Computed values

Within r²SCAN, Ge₁₆IrPt₁₅Ti₁₆ in I-43m is found to have a weighted surface energy γ̄ (Wulff shape) of 1.87 J/m², a flatness of the Wulff polyhedron of 1, an elongation of the equilibrium crystal shape of 1, a Wadell sphericity of the Wulff polyhedron of 0.93 and an E_f of a 5 nm nanoparticle of -0.696 eV/atom.
Cu₂NbRbS₂Se₂ in P-4 was studied in r2SCAN+rVV10, where its weighted surface energy γ̄ (Wulff shape) equals 0.29 J/m², its Wulff area fraction of the main facet family equals 74 %, its flatness of the Wulff polyhedron equals 1, its elongation of the equilibrium crystal shape equals 2.33 and its E_f of a 5 nm nanoparticle equals -0.815 eV/atom.
Within r²SCAN, Nb in Pmma is found to have a weighted surface energy γ̄ (Wulff shape) of 2.29 J/m², a Wulff area fraction of the main facet family of 28 %, a flatness of the Wulff polyhedron of 1.01, an elongation of the equilibrium crystal shape of 1.03, a Wadell sphericity of the Wulff polyhedron of 0.95 and an E_f of a 5 nm nanoparticle of 0.363 eV/atom. Experimentally, Nb (Im-3m) has a mean surface energy of 2.1 J/m² (high temperature, near melting point).
Within r2SCAN+U+rVV10, Ba₃O₇Ti₂ in I4/mmm is found to have a weighted surface energy γ̄ (Wulff shape) of 0.89 J/m², a Wulff area fraction of the main facet family of 51 %, a flatness of the Wulff polyhedron of 1.89, an elongation of the equilibrium crystal shape of 1, a Wadell sphericity of the Wulff polyhedron of 0.82 and an E_f of a 5 nm nanoparticle of -3.264 eV/atom.